Computed values

According to HISS, a (100) slab of potassium cuprate(III) (about 9 Å thick) has an EA of 2.5 eV.
According to HISS, the (010) surface of Pb5S3Te2 (R-3m) (8.7 Å film) has an EA of 3.3 eV.
At the HSE06 level, a Ga4GeSb2Te(100) slab (I-42m) (15.1 Å film) shows an EA of 3.7 eV.
At the HSE06 level, the (001) surface of KGeTe3 (P-1) (6.5 Å film) shows an EA of 3.3 eV.
According to r2SCAN, a TlKO(010) slab (C2/m) (7.2 Å film) has an EA of 2.1 eV.
According to SOGGA, an ordered Cd0.2Hg0.8S0.4Se0.6(010) slab (Imm2) (8.5 Å film) has an EA of 4.7 eV.
According to r2SCAN+D3(BJ)-ATM, a sheet of HfSn4S9Se (Cm) (2 layers) has an EA of 5.6 eV.
According to PBEsol, the (010) surface of Cs2SiH2F4 (C2/m) (5.9 Å film) has an EA of 1.3 eV.
According to vdW-DF2, a 2D sheet of AsSe2 (C2/m) (5 layers) has an EA of 4.7 eV.
According to N12-SX, the (11-20) surface of FrPbCO3F (P-6m2) (10.8 Å film) has an EA of 1.3 eV.
According to r2SCAN+rVV10, a 2D sheet of RhTeCl (C2/m) (3 layers) has an EA of 4.5 eV.
At the HISS level, an ordered Ga0.8Al0.2Sb(100) slab (I-4) (19.4 Å film) shows an EA of 3.9 eV.